Calculated properties

antipolar orthorhombic (Pbca) Hf0.5Zr0.5O2 with Gd on 6.25% of the cation sites, Si on 3.12% of the cation sites and compensating vacancies on 1.56% of the O sites, stress-free, one quasi-random Zr15Hf14Gd2SiO63 cell by DFT (LDA) (remark: not checked against measurements) → pseudocubic lattice parameter, shortest axis 4.990 Å, intermediate pseudo-cubic cell parameter 5.037 Å, longest pseudocubic lattice constant 5.190 Å
tetragonal (P42/nmc) HfO2, clamped to the polar phase's (101) plane at 0% biaxial strain, in its own lowest orientation by r²SCAN+rVV10 (remark: not checked against measurements) → pseudocubic lattice parameter, shortest axis 5.019 Å, intermediate pseudo-cubic cell parameter 5.054 Å, longest pseudocubic lattice constant 5.185 Å
tetragonal (P42/nmc) Hf0.5Zr0.5O2 with Y on 12.5% of the cation sites and compensating vacancies on 3.12% of the O sites, clamped to the polar phase's (111) plane at 0% biaxial strain, in its own lowest orientation, one quasi-random Hf14Zr14Y4O62 cell by r²SCAN+rVV10 (remark: not checked against measurements; the tetragonal cell is distorted, and is tetragonal only on average) → pseudocubic lattice parameter, shortest axis 5.123 Å, intermediate pseudo-cubic cell parameter 5.129 Å, longest pseudocubic lattice constant 5.156 Å
antipolar orthorhombic (Pbca) ZrO2 with Gd on 6.25% of the cation sites, Sc on 6.25% of the cation sites and compensating vacancies on 3.12% of the O sites, stress-free, one quasi-random Zr28Gd2Sc2O62 cell by r²SCAN+rVV10 (remark: not checked against measurements) → pseudocubic lattice parameter, shortest axis 5.076 Å, intermediate pseudo-cubic cell parameter 5.117 Å, longest pseudocubic lattice constant 5.247 Å
P42/nmc-phase HfO₂ whose cation sites are 6.25% Sc and whose O sites are 1.56% vacant, the vacancies compensating the dopant, fully relaxed, single Hf₃₀Sc₂O₆₃ SQS by DFT (PBEsol) (remark: not checked against measurements) → pseudocubic lattice parameter, shortest axis 5.045 Å, intermediate pseudo-cubic cell parameter 5.045 Å, longest pseudocubic lattice constant 5.144 Å
vacancy-compensated Sr-doped Pca2₁ HfO₂, Sr on 3.12% of cation sites and vacancies on 1.56% of O sites, Hf₃₁SrO₆₃ SQS supercell, one configuration, matched to the polar phase's (111) plane at 0% biaxial strain, own lowest-energy orientation by DFT (r2SCAN) (remark: not checked against measurements) → pseudocubic lattice parameter, shortest axis 5.036 Å, intermediate pseudo-cubic cell parameter 5.082 Å, longest pseudocubic lattice constant 5.259 Å
cerium-doped Hf₀.₅Zr₀.₅O₂, antipolar orthorhombic phase (Pbca), dopant concentration 18.8% of cation sites, fully relaxed, single Hf₁₃Zr₁₃Ce₆O₆₄ SQS by DFT (LDA) → pseudocubic lattice parameter, shortest axis 5.068 Å, intermediate pseudo-cubic cell parameter 5.098 Å, longest pseudocubic lattice constant 5.235 Å
antipolar orthorhombic (Pbca) Hf₀.₅Zr₀.₅O₂ doped with 6.25 cat.% Lu, charge-compensated by oxygen vacancies on 1.56% of the O sites, fully relaxed, single Hf₁₅Zr₁₅Lu₂O₆₃ SQS by r²SCAN+rVV10 (remark: not checked against measurements) → pseudocubic lattice parameter, shortest axis 5.024 Å, intermediate pseudo-cubic cell parameter 5.089 Å, longest pseudocubic lattice constant 5.246 Å